## Pd2Te3 (R-3m), (11-20) surface, 4.0 Å film
r²SCAN results
DOS within ~0.2 eV of EF: 0.334 states/eV per atom

## tetragonal IrCr(101) surface (P4/mmm), slab thickness = 10.7 Å
GGA-PBEsol results
remark: doubtful
DOS within ~0.2 eV of EF: 1.085 states/eV per atom
DOS spin polarization near EF: 4.59 %
maximum atom-resolved spin moment: 0.891 μB